DFT results

ZnInGaO4 (R3m), La on the Ga site (La_Ga), ordered model, charge q = 0 by r²SCAN => La displacement from the ideal lattice site 0.08 Å